Simulation summary

Formula; Symmetry; Case; Method; Remark; Result
solid Al2(C4H11OSi)2(CH2SiMe3)4 (C4H11OSi has SMILES C[Si](C)(C)C[O-], CH2SiMe3 has SMILES C[Si](C)(C)[CH2-]); -; molecular crystal, space group P-1, 2 formula units per primitive cell, hypothetical packing copied from the Ga analogue; rev-vdW-DF2; -; "average Al-O bond distance 1.874 Å; average Al-C bond distance 1.973 Å; shortest nonbonded H...H distance between molecules 2.10 Å; smallest intermolecular C–H separation 2.73 Å; smallest intermolecular Si–H separation 3.43 Å"
aluminum nitride (AlN); -; Be_{Al}-Ti_{Al}, in its lowest form at each charge; HSE06 hybrid DFT; not checked against measurements; "relaxation volume ΔV_rel of the 0 charge state -2.0 Å3; slope of the defect formation energy versus biaxial strain in the (001) plane (tensile positive) for charge state 0 9 meV/%; strain derivative of the defect formation energy for uniaxial stress along [100] (tensile strain positive), charge state 0, minimum over defect orientations -1 meV/%; highest slope of formation energy vs. tensile strain among defect orientations, uniaxial stress along [100], charge 0 5 meV/%"
Co_2 cluster on α-cristobalite SiO2(101) (4.9 NH2/nm²); -; lowest flat-lying form; r²SCAN+rVV10; "may include a change of the surface itself; the surface is metastable, as it has a lower form"; "shortest Co-Co bond length in the cluster 2.24 Å; shortest distance to a surface N atom 2.09 Å; total Bader charge of the cluster 0.01 e; ms of the cluster (Hirshfeld, net) 4.0 μ_B; adhesion energy from a single-point free-cluster reference at the supported geometry (positive if bound) 1.78 eV"
surface step SiH4* → SiH3* + H* on the Si-terminated (011) facet of MnP-structured RhSi (axis convention b < a < c) at 12.6 Si/nm² precoverage; -; 1.58 nm² cell; rev-vdW-DF2; "this method missed its lab check on clean surfaces' barriers; the search may have missed a lower arrangement of the layer"; "Ea from the adsorbed reactant 0.40 eV; activation barrier for the back reaction starting from separately adsorbed products 1.14 eV; ETS − E(gas-phase reactant) 0.14 eV"
bare Al(111); -; "O atom (in C12H10Co2O6; bonded to C; one of 4 alike) of reacted dicobalt hexacarbonyl tert-butylacetylene (rearranged), coverage 0.91 per nm²"; r²SCAN ΔSCF on r²SCAN+rVV10 geometries; "not checked against measurements; other products may be lower"; "ΔEB(O 1s) + Φ(adsorbate-free surface), relative to gaseous Co2(CO)6(HC≡CtBu), O bonded to C -2.51 eV; initial-state part of the O 1s shift (relative to O bonded to C in gaseous CCTBA, after adding the adsorbate-free surface's work function) -0.55 eV; final-state (screening) part of the O 1s shift (relative to O bonded to C in gaseous CCTBA, after adding the adsorbate-free surface's work function) -1.96 eV"
bare tetragonal SrTiO3(001), SrO-ended; -; ordered monolayer of the thiol C4H10S (R-SH → RS* + H*, R = butyl, H* on a surface anion); rev-vdW-DF2; "not checked against measurements; a small difference, which magnifies errors; at one density or more, protons moved, so the layer isn't quite the equation's product"; differential reaction energy per molecule from 3.30 to 4.95 molecules/nm² (negative = favorable) -1.1 eV
CH3NCH2 adsorbed on Si-terminated TaSi2(10-12) precovered with 11.8 Si per nm²; -; 1.53 nm² cell; rev-vdW-DF2; this method missed its lab check on clean surfaces; "energy of adsorption (negative = exothermic) -2.02 eV; change in adsorption energy relative to the clean surface (positive = weaker binding) -0.08 eV"
amorphous indium gallium zinc oxide with an atomic ratio of In:Ga:Zn = 1:4:1; -; "O atom (bonded to 2 Ga and 1 Zn; 3.07 Å from the defect) at an O vacancy (charge 0; the missing O was bonded to 3 Ga; nearest metals Ga at 2.2 Å, Ga at 2.3 Å, Ga at 2.3 Å, Zn at 2.8 Å and Ga at 3.1 Å)"; r2SCAN meta-GGA; "such values missed their lab check; a learned potential made the glass; includes a lasting rearrangement of the glass"; "nuclear quadrupole coupling constant C_Q of ¹⁷O 4.97 MHz; EFG asymmetry parameter η 0.70"
the reaction CH3CH2I* → CH3CHI* + H* on Ru(0001) precovered with 2.5 acac per nm²; -; 1.59 nm² cell, acac: acetylacetonate; RPBE//rev-vdW-DF2; "the barrier may be too high, as the path starts above the reactants' lowest state; the clean surface's cell may differ in width; the clean surface's value is doubtful"; transition-state destabilisation relative to the clean surface, both energies referenced to the gas (positive = less stable) 1.50 eV
titanium dioxide (TiO2); I4_1/amd, tetragonal; anatase structure, in shear on (001) along [010], other stresses relaxed; r2SCAN meta-GGA; -; "true stress in shear at 1.4% strain 0.71 GPa; true stress in shear at 3.5% strain 1.78 GPa; true stress in shear at 7% strain 3.42 GPa; true stress in shear at 10.5% strain 4.72 GPa; true stress in shear at 14% strain 5.40 GPa; true stress in shear at 17.5% strain 5.73 GPa"
Zr at the Rh(111)/α-quartz SiO2(0001) coincidence interface with O-terminated SiO2; -; one solute atom per 0.81 nm², matched at 13:4 surface cells, rotated by 13.9°, SiO2 strained by -1.5% and -1.5%; r2SCAN meta-GGA; "not checked against measurements; an idealized interface, with no sites tried inside the SiO2; the host has moments that may be an artifact; the fracture surfaces are metastable; the bare oxygen-rich face may have a lower form"; surface segregation energy, substitutional solute in bulk Rh to the Rh fracture surface, negative if bound -0.57 eV
sodium-doped ZnTe (F-43m) with a dopant concentration of 2.8×10²⁰ atoms/cm³ (1.56% of the zinc replaced); -; periodic array of neutral dopants, at the undoped r2SCAN+rVV10 lattice, no spin-orbit coupling; r2SCAN meta-GGA; not checked against measurements; number of valence-band holes per acceptor 1
gallium(III) oxide (Ga2O3); C2/m, monoclinic; cleavage fracture on (-201) planes, β-gallia-type structure, axes b < c < a, β = 104°, cut between atomic planes 1.07 Å apart, with Ga outermost on both sides; r2SCAN meta-GGA; not checked against measurements; "ideal work of separation W_sep to create two unrelaxed surfaces 5.09 J m-2; ideal cleavage strength (rigid separation) 35.7 GPa; displacement jump at peak traction 0.45 Å; rigid decohesion energy per bond crossing the cleavage plane 3.57 eV"
bare TaC(100); -; etch step HF(g) → F (on 1 Ta) + H (on 1 C) (HF breaking its H-F bond), 1.29 nm² cell; RPBE//r²SCAN+rVV10; not checked against measurements; "adsorption energy E_ads prior to reaction, with negative values for exothermic adsorption -0.12 eV; energy of the product relative to the separated reactants -0.85 eV"
the gas-phase ligand exchange MoBr4 + SiH2Cl2 → MoHBr3 + SiHBrCl2; -; -; r²SCAN-D4//ωB97X-D3(BJ); not checked against measurements; ΔHr(T = 298 K) 36.5 kJ mol⁻¹
amorphous indium gallium zinc oxide with an atomic ratio of In:Ga:Zn = 1:2:1; -; "Zn atom (with a share of the trapped electrons; neighbours O at 1.97, 2.05 and 2.08 Å; nearest metal Ga at 2.48 Å; 2.02 Å from the defect) at an O vacancy (charge 0; the missing O was bonded to 2 Ga and 2 Zn; nearest metals Ga at 1.3 Å, Zn at 1.8 Å, Zn at 2.0 Å, Ga at 2.4 Å and Ga at 3.2 Å)"; HSE06 on r²SCAN geometries; "such values missed their lab check; a learned potential made the glass; includes a lasting rearrangement of the glass"; "C_Q(⁶⁷Zn) -17.6 MHz; EFG asymmetry parameter η 0.78"
Ti(0001) with 0.8 I per nm² on its terrace; -; etch step *Ti + *I → TiI(g) (the Ti is an adatom, and takes I from the terrace), 1.19 nm² cell; r²SCAN+rVV10; "not checked against measurements; r2SCAN+rVV10's magnetism here may be an artefact; the open-shell product is less sure"; overall activation barrier including product desorption (maximum energy increase from any state to a subsequent one) 4.78 eV
hafnium carbide (HfC); Fm-3m, cubic; Ti_{i}; PBEsol on r²SCAN geometries; not checked against measurements; heat of solution of Ti from bulk titanium 7.28 eV
In-Ga-O in the amorphous phase (In:Ga at. ratio 1:5); -; "O atom (of a hydroxyl; neighbours Ga at 1.95 Å (which has 4 O), In at 2.23 Å (6 O); H at 0.982 Å; 0.98 Å from the defect) at an O vacancy holding two H (charge +2; as one H on metal and a hydroxyl; the missing O was bonded to 1 In and 2 Ga; nearest metals Ga at 1.8 Å, Ga at 1.9 Å, In at 2.3 Å, Ga at 3.1 Å and Ga at 3.3 Å)"; r2SCAN meta-GGA; "not checked against measurements; a learned potential made the glass; without the cell's charged background, about 0.2 eV higher per unit of positive charge; with the core hole its sign may differ"; "initial-state O 1s core-level shift (CLS) from the mean O binding energy in the defect-free film 0.79 eV; O 1s binding energy shift without final-state effects, relative to the same atom in the absence of the defect 1.35 eV"
H diffusion along the coincidence interface of Ru(0001) with TiN(001); -; matched at 16:11 surface cells, rotated by 4.3°, TiN strained by 3.1% and -0.2%; r2SCAN meta-GGA; "this method missed its lab check; an idealized interface"; "Em of interstitial H along [2-1-10] 0.45 eV; Em of interstitial H along [01-10] 0.45 eV"
rhombohedral perovskite LAO; -; N_{O}-Si_{Al}, charge +4, C1 symmetry, local vibrational mode: the 4th highest of 5 found about its light atoms; r2SCAN meta-GGA; -; "fractional contribution of the defect's nitrogen atom to the kinetic energy of the mode 0.27; fractional contribution to the mode's kinetic energy from the largest contributor of 3 oxygen atoms 1.60 Å from the defect's silicon 0.22; mode kinetic energy fraction on O at 1.60 Å from the defect Si atom (2nd highest value among 3 such neighbors) 0.21; fraction of the mode's kinetic energy on an O atom 1.60 Å from the defect's Si (3rd largest fraction among 3 such atoms) 0.11; modal KE fraction (O neighbour, 1.45 Å from defect N) 0.09; modal KE fraction (O neighbour, 1.47 Å from defect N) 0.07"
germanium (Ge); -; Si_{Ge}-O_{i}, at the measured lattice, charge 0, Cs symmetry, local vibrational mode: the 4th highest of 4, an asymmetric Ge-Si-Ge stretch; r2SCAN meta-GGA; -; "harm. freq. 406 1/cm; harmonic wavenumber for ²⁸Si → ³⁰Si isotopic substitution at the Si atom of the defect 395 1/cm"
c-boron nitride; -; C_{B}, net spin 0 μB at charge +1 and 1 μB at charge 0; HISS; "one charge is never the lowest (negative U); such values missed their lab check"; "reorganization energy in charge state +1, from the optimized geometry of charge state 0 2.32 eV; mean number of phonons emitted (Huang–Rhys factor) on relaxing in charge state +1 from the charge 0 geometry 20; effective phonon energy ħΩ in charge state +1, along the +1/0 configuration coordinate 111 meV; effective phonon energy ħΩ in charge state 0, along the +1/0 configuration coordinate 83 meV; emission FWHM at 0 K for hole capture in charge state 0 0.82 eV"
sinoite (disilicon dinitride oxide); -; O_{N}, net spin 0 μB at charge -1 and 1 μB at charge -2, in a metastable form at charge -2; r2SCAN meta-GGA; "one charge is never the lowest (negative U); one charge would lose its carrier to a band; such energies were too low in their lab check"; "vertical excitation energy from the defect level to the CBM, initial charge state -2 1.53 eV; vertical luminescence energy for valence-band hole capture, initial defect charge -2 4.10 eV"
H-covered Si0.5Ge0.5(100)(2×1) (two H per dimer, one on each atom); -; recoil ejection of SiH from the surface, kick 50° from the outward normal at a random open azimuth to the group SiH as a whole, which has 3 Si-Ge bonds to the surface and whose Si lies 1.47 Å below the highest atom, 1.22 nm² cell at 0 K, one trajectory after a recoil of 8.626 eV, the departing fragment being the kicked atoms with any ligands that hung on them, less any that have broken away; r²SCAN molecular dynamics; -; perpendicular kinetic energy of the ejecting fragment, t = 144.02 fs 0.27 eV
F/NH-terminated a-Si3N4 (4.3 F/nm², 4.3 NH/nm²); -; "etch step (*N)2SiF2 + H(g) → (*N)SiF2• + *NH (H• breaking the Si-N back bond, from the N side; once the site has reacted with 1 HF), at a site with one Si that starts bonded to F at 1.58, F at 1.58, N at 1.72 and N at 1.74 Å, whose 1.74 Å bond breaks, 1.16 nm² cell"; HSE06-D3(BJ)//r²SCAN+rVV10; "not checked against measurements; its edge-sharing tetrahedra may be unusually reactive; one patch of a glass that a learned potential made; one site of one small amorphous model; the surface is metastable, as it has a lower form"; energy change on forming the product from the separated reactants -0.37 eV
a single Zn adatom on Cu(110); -; -; DFT (PBEsol); the same calculation in r2SCAN+rVV10 missed its lab check on metal adatoms; adsorption energy referenced to the isolated gas-phase atom (negative if bound) -1.850 eV
In-Zn-O in the amorphous phase (In:Zn at. ratio 1:1); -; "Zn atom (with a share of the trapped electrons; neighbours O at 1.87, 1.94 and 2.05 Å; nearest metal In at 2.71 Å; 2.23 Å from the defect) at an O vacancy (charge 0; the missing O was bonded to 1 In and 3 Zn; nearest metals In at 1.5 Å, Zn at 1.9 Å, Zn at 2.2 Å, Zn at 2.9 Å and Zn at 3.3 Å)"; LAK on r²SCAN geometries; "such values missed their lab check; a learned potential made the glass"; "C_Q(⁶⁷Zn) -29.9 MHz; EFG asymmetry parameter η 0.53"
elementary step *SiBr3Cl → *SiBr3 + *Cl on tetragonal-phase MoSi2(110) with mixed Mo/Si termination; -; -; harmonic transition-state theory on optB88-vdW//rev-vdW-DF2; "the same calculation in rev-vdW-DF2 missed its lab check on barriers; the barrier may be too low, as DFT didn't follow the whole path"; "log₁₀ of the forward rate constant kf (s⁻¹) at 200 °C 8.2; log₁₀ of the forward rate constant kf (s⁻¹) at 300 °C 9.0; log₁₀ of the forward rate constant kf (s⁻¹) at 400 °C 9.5; log10 of the reverse rate constant in s⁻¹ at 300 °C, per site at unit coverages 4.9; log₁₀ of the surface reaction probability per collision from the gas phase at 300 °C 0.0"
monoclinic hafnia; -; Ta_{Hf}-H_{i}, charge -1, spin 1/2, about C1 symmetry, nucleus: Hf with 7 O at 2.01 to 2.28 Å, 3.9 Å from the atom with the most spin; DD-PBE0 on HSE06 geometries; -; atomic spin population (Voronoi partitioning) 0.007 electrons
initially bare GaAs(110), after adsorbing 0.7 HCl per nm²; -; reaction HCl(g) → HCl(surface, split or whole), 1.35 nm² cell; HSE06//r²SCAN+rVV10; r2SCAN+rVV10 missed its lab check on metals; mean reaction energy between zero coverage and this coverage -1.05 eV
monoclinic zirconium dioxide; -; C_{O}-Ca_{Zr}, charge +4, at a 3-fold site of O, C1 symmetry, local vibrational mode: the highest of 4; HSE06 at r²SCAN's lattice; its lab check passed, but had no case like this; harm. freq. 1590 1/cm